Simulation summary

Calculations on neutral antisite selenium on the silicon sublattice in SeSi2Sr5 in P4/mmm, no. 123 (32-atom cell, μi = μi(pure element)) with PET-MAD-S 1.6 (machine-learned potential) yield a ΔEf of -4.1 eV.